SnSi4CGe4 in No. 119
functional: hybrid DFT (HSE06)
density of states within about 0.4 eV of the Fermi level: 0.085 states/eV per atom

A15 V3Pd, Hf-for-Pd substitution (Hf_Pd), 1 in 8
functional: DFT (r2SCAN)
density of states within about 0.4 eV of the Fermi level: 1.173 states/eV per atom